First-principles data

Calculations on wurtzite AlN with 8.33% B and 8.33% La on the cation sublattice (stress-free, one quasi-random Al40B4La4N48 cell) with r2SCAN meta-GGA yield a static dielectric tensor component ε11 = ε22 at constant strain (3 ∥ c) of 10.44 and an εzz (static, z ∥ c) at constant strain of 11.55.
Calculations on w-AlN:Dy with Dy at 25% of cation sites (stress-free, one quasi-random Al36Dy12N48 cell) with GGA-PBEsol yield a static dielectric tensor component ε11 = ε22 at constant strain (3 ∥ c) of 10.29 and an εzz (static, z ∥ c) at constant strain of 13.00.
With HSE06 hybrid DFT, we obtain for wurtzite AlN with 8.33% Mg and 8.33% Hf on the cation sublattice (stress-free, one quasi-random Al40Mg4Hf4N48 cell) a static dielectric tensor component ε11 = ε22 at constant strain (3 ∥ c) of 8.27 and an εzz (static, z ∥ c) at constant strain of 10.79.
Calculations on w-AlN:B with B at 8.33% of cation sites (stress-free, one quasi-random Al44B4N48 cell) with GGA-PBEsol yield a static dielectric tensor component ε11 = ε22 at constant strain (3 ∥ c) of 8.59 and an εzz (static, z ∥ c) at constant strain of 10.18.
With r2SCAN meta-GGA, we obtain for wurtzite AlN with 16.7% Ga and 16.7% La on the cation sublattice (stress-free, one quasi-random Al32Ga8La8N48 cell) a static dielectric tensor component ε11 = ε22 at constant strain (3 ∥ c) of 11.87 and an εzz (static, z ∥ c) at constant strain of 13.59.
With HSE06 hybrid DFT, we obtain for Al₀.₆₇Sc₀.₃₃N:P (wurtzite, 2.08% of anion sites substituted) (stress-free, one quasi-random Al32Sc16PN47 cell) a static dielectric tensor component ε11 = ε22 at constant strain (3 ∥ c) of 9.44 and an εzz (static, z ∥ c) at constant strain of 13.26.
Calculations on w-GaN:Sc with Sc at 50% of cation sites (stress-free, one quasi-random Ga24Sc24N48 cell) with HSE06 hybrid DFT (remark: not checked against measurements) yield a static dielectric tensor component ε11 = ε22 at constant strain (3 ∥ c) of 10.67 and an εzz (static, z ∥ c) at constant strain of 14.69.
Calculations on w-AlN:Er with Er at 8.33% of cation sites (stress-free, one quasi-random Al44Er4N48 cell) with GGA-PBEsol yield a static dielectric tensor component ε11 = ε22 at constant strain (3 ∥ c) of 8.83 and an εzz (static, z ∥ c) at constant strain of 10.78.
With GGA-PBEsol, we obtain for wz-AlN with Ge and compensating vacancies on 18.8% and 6.25% of the cation lattice sites, respectively (stress-free, one quasi-random Al36Ge9N48 cell) a static dielectric tensor component ε11 = ε22 at constant strain (3 ∥ c) of 8.77 and an εzz (static, z ∥ c) at constant strain of 10.95.
With r²SCAN+rVV10, we obtain for wurtzite AlN with Ca on 33.3% of the cation sites and Ta on 16.7% of the cation sites (stress-free, one quasi-random Al24Ca16Ta8N48 cell) a static dielectric tensor component ε11 = ε22 at constant strain (3 ∥ c) of 11.97 and an εzz (static, z ∥ c) at constant strain of 13.16.
With r²SCAN+rVV10, we obtain for O-doped wurtzite GaN with O on 6.25% of anion sites and charge-compensating vacancies on 2.08% of cation sites (stress-free, Ga47N45O3 cell) (remark: not checked against measurements) a static dielectric tensor component ε11 = ε22 at constant strain (3 ∥ c) of 9.34 and an εzz (static, z ∥ c) at constant strain of 10.49.
Calculations on wurtzite AlN with 8.33% Ga and 8.33% Lu on the cation sublattice (stress-free, one quasi-random Al40Ga4Lu4N48 cell) with DFT-LDA yield a static dielectric tensor component ε11 = ε22 at constant strain (3 ∥ c) of 8.67 and an εzz (static, z ∥ c) at constant strain of 10.25.
Calculations on wurtzite AlN with Zn on 6.25% of the cation sites and Mo on 2.08% of the cation sites (stress-free, one quasi-random Al44Zn3MoN48 cell) with r2SCAN meta-GGA yield a static dielectric tensor component ε11 = ε22 at constant strain (3 ∥ c) of 8.41 and an εzz (static, z ∥ c) at constant strain of 10.42.
With r2SCAN meta-GGA, we obtain for wurtzite GaN with 8.33% Ca and 8.33% Hf on the cation sublattice ((0001) film at 0% biaxial strain, one quasi-random Ga40Ca4Hf4N48 cell) (remark: not checked against measurements) a static dielectric tensor component ε11 = ε22 at constant strain (3 ∥ c) of 10.37 and an εzz (static, z ∥ c) at constant strain of 12.35.
Calculations on w-AlN:In with In at 33.3% of cation sites ((0001) film at 0% biaxial strain, one quasi-random Al32In16N48 cell) with GGA-PBEsol (remark: not checked against measurements) yield a static dielectric tensor component ε11 = ε22 at constant strain (3 ∥ c) of 9.70 and an εzz (static, z ∥ c) at constant strain of 11.14.
With r2SCAN meta-GGA, we obtain for wurtzite ZnO with Li on 16.7% of the cation sites and Y on 16.7% of the cation sites (stress-free, one quasi-random Zn32Li8Y8O48 cell) (remark: not checked against measurements) a static dielectric tensor component ε11 = ε22 at constant strain (3 ∥ c) of 10.05 and an εzz (static, z ∥ c) at constant strain of 12.93.
Calculations on w-Al₀.₇₅Sc₀.₂₅N:Ga with Ga at 50% of cation sites (stress-free, one quasi-random Ga24Sc12Al12N48 cell) with DFT-LDA yield a static dielectric tensor component ε11 = ε22 at constant strain (3 ∥ c) of 10.24 and an εzz (static, z ∥ c) at constant strain of 12.57.
Calculations on wurtzite AlN with Li on 2.08% of the cation sites and Hf on 4.17% of the cation sites (stress-free, one quasi-random Al45Hf2LiN48 cell) with HSE06 hybrid DFT yield a static dielectric tensor component ε11 = ε22 at constant strain (3 ∥ c) of 8.03 and an εzz (static, z ∥ c) at constant strain of 9.86.
Calculations on w-GaN:Sc with Sc at 8.33% of cation sites ((0001) film at +2% biaxial strain, one quasi-random Ga44Sc4N48 cell) with r2SCAN meta-GGA (remark: not checked against measurements) yield a static dielectric tensor component ε11 = ε22 at constant strain (3 ∥ c) of 10.53 and an εzz (static, z ∥ c) at constant strain of 11.65.
With r²SCAN+rVV10, we obtain for wurtzite AlN with In on 16.7% of the cation sites ((0001) film at +1% biaxial strain, one quasi-random Al40In8N48 cell) (remark: not checked against measurements) a static dielectric tensor component ε11 = ε22 at constant strain (3 ∥ c) of 8.60 and an εzz (static, z ∥ c) at constant strain of 9.98.
With r2SCAN meta-GGA, we obtain for wurtzite AlN with 4.17% Li and 4.17% P on the cation sublattice (stress-free, one quasi-random Al44Li2P2N48 cell) a static dielectric tensor component ε11 = ε22 at constant strain (3 ∥ c) of 8.07 and an εzz (static, z ∥ c) at constant strain of 9.60.
Calculations on wurtzite AlN with Mg on 12.5% of the cation sites and Zr on 12.5% of the cation sites, with the dopants filling whole columns along c (stress-free, Al36Mg6Zr6N48 cell) with GGA-PBEsol yield a static dielectric tensor component ε11 = ε22 at constant strain (3 ∥ c) of 9.40 and an εzz (static, z ∥ c) at constant strain of 13.10.
With r²SCAN+rVV10, we obtain for wurtzite Ga0.75Sc0.25N with La on 2.08% of the cation sites (stress-free, one quasi-random Ga35Sc12LaN48 cell) (remark: not checked against measurements) a static dielectric tensor component ε11 = ε22 at constant strain (3 ∥ c) of 10.81 and an εzz (static, z ∥ c) at constant strain of 13.10.
Calculations on wurtzite Al₀.₇₅Sc₀.₂₅N alloyed with Mg at 4.17% of the metal sites and O at 4.17% of the non-metal sites (stress-free, one quasi-random Al34Sc12Mg2N46O2 cell) with GGA-PBEsol yield a static dielectric tensor component ε11 = ε22 at constant strain (3 ∥ c) of 9.56 and an εzz (static, z ∥ c) at constant strain of 13.00.